Formula, System, Method, Remark, Quadrupole coupling C_Q of ⁷¹Ga [MHz]
amorphous InGaZnO₄ quenched at 3 K/ps, "Ga atom (bonded to 4 O; 3.55 Å from the defect) at an O vacancy holding one H (charge +1; as H on metal; the missing O was bonded to 3 In and 1 Zn; nearest metals Zn at 2.0 Å, In at 2.0 Å, In at 2.7 Å, In at 3.1 Å and Ga at 3.3 Å)", HSE06 on r2SCAN geometries, such values missed their lab check; a learned potential made the glass, -11.6